DFT results

[RPBE//rev-vdW-DF2] F adatom on Ir(211) precovered with 14.6 F atoms per nm², cell cross-section 1.09 nm^2 (remark: the same calculation in rev-vdW-DF2 missed its lab check on clean surfaces; the layer rearranges into a higher form than its reference, and a lower one may exist; the layer has a lower arrangement that the search missed): E_ads (negative if bound) = -2.01 eV, adsorption energy relative to that on the clean surface (positive = destabilized) = 1.77 eV
[r2SCAN+rVV10] Si(nPr)(OMe)3 adsorbed on Mo(110), with half a layer of O in threefold hollows (2×1), intact molecule, surface coverage 0.55 nm^-2 (remark: not checked against measurements): adsorption energy E_ads (negative = exothermic) = -1.79 eV
[rev-vdW-DF2] NH3 adsorbed on bare Ru(0001), coverage 0.99 per nm², intact (remark: the same calculation in r2SCAN+rVV10 missed its lab check): adsorption energy E_ads (negative = exothermic) = -1.19 eV
[ωB97M-V//r2SCAN+rVV10] CH3F adsorbed on silicon (100)-(2×1) terminated with one Cl per dimer atom, intact molecule, surface coverage 0.85 nm^-2 (remark: not checked against measurements): adsorption energy E_ads (negative = exothermic) = -0.17 eV
[RPBE-D3//r2SCAN+rVV10] SiH4 adsorbed on β-Si3N4(0001) with 6.0 NH2 and 6.0 NH per nm², coverage 0.67 per nm², intact (remark: not checked against measurements): adsorption energy E_ads (negative = exothermic) = -0.23 eV
[RPA@PBEsol//r2SCAN+rVV10] SiMe3(NMe2) adsorbed on bare monoclinic HfO2(001), intact molecule, surface coverage 0.95 nm^-2 (remark: not checked against measurements; the surface is metastable, as it has a lower form; a bond of the surface opens): adsorption energy E_ads (negative = exothermic) = -1.29 eV
[RPBE-D3//r2SCAN+rVV10] CrO2Cl2 adsorbed on α-cristobalite SiO2(101) with 4.9 × 10¹⁴ single silanols per cm², intact molecule, surface coverage 0.61 nm^-2 (remark: the same calculation in r2SCAN+rVV10 missed its lab check): adsorption energy E_ads (negative = exothermic) = -0.41 eV
[r2SCAN+rVV10//rev-vdW-DF2] CH3CH2CH2CH3 adsorbed on W(110) (remark: the same calculation in rev-vdW-DF2 missed its lab check): E_ads (negative if bound) = -0.60 eV, E_form using CH4 gas and H2 gas as references = 1.62 eV
[r2SCAN+rVV10] ZnMe2 adsorbed on bare cubic TaN(100), distorted, intact molecule, surface coverage 0.65 nm^-2 (remark: this method missed its lab check; the thin slab distorts; the surface is metastable, as it has a lower form): adsorption energy E_ads (negative = exothermic) = -1.26 eV
[r2SCAN+rVV10//rev-vdW-DF2] HCN adsorbed on the (100) facet of RuAl with Al as the terminating layer (remark: the same calculation in rev-vdW-DF2 missed its lab check): E_ads (negative if bound) = -1.64 eV, energy of formation from CH4(g), NH3(g) and H2(g) = 1.94 eV
[vdW-DF2] iPrOH adsorbed on bare TiN(111), ending in Ti, intact molecule, surface coverage 1.08 nm^-2 (remark: the same calculation in r2SCAN+rVV10 missed its lab check; at best metastable, as a reacted form is lower in r2SCAN+rVV10): adsorption energy E_ads (negative = exothermic) = -1.01 eV
[r2SCAN+rVV10] GeH4/Cu(111), clean surface, intact molecule, surface coverage 1.14 nm^-2 (remark: this method missed its lab check; at best metastable, as a reacted form is lower in r2SCAN+rVV10): adsorption energy E_ads (negative = exothermic) = -0.37 eV
[r2SCAN+rVV10] NO adsorbed on OH-terminated amorphous Al2O3 (7.2 OH nm⁻²), intact molecule, surface coverage 0.90 nm^-2 (remark: not checked against measurements; one small patch, and a learned potential made the glass; the surface is metastable, as it has a lower form): adsorption energy E_ads (negative = exothermic) = -0.40 eV
[r2SCAN+rVV10//rev-vdW-DF2] TiF3 adsorbed on the (110) facet of Al3Ti with Al as the terminating layer (remark: the same calculation in rev-vdW-DF2 missed its lab check; may include the slab's own magnetism): E_ads (negative if bound) = -2.77 eV, formation energy relative to Ti(s), HF(g) and H2(g) = -6.25 eV
[optB88-vdW//rev-vdW-DF2] WF6 adsorbed on Si-terminated tetragonal WSi2(112) (remark: the same calculation in rev-vdW-DF2 missed its lab check): E_ads (negative if bound) = -1.13 eV, formation energy relative to W(s), HF(g) and H2(g) = -4.37 eV
[r2SCAN+rVV10//rev-vdW-DF2] H2 on the Mo/Si-terminated (110) surface of tetragonal MoSi2 (remark: the same calculation in rev-vdW-DF2 missed its lab check): E_ads (negative if bound) = -0.69 eV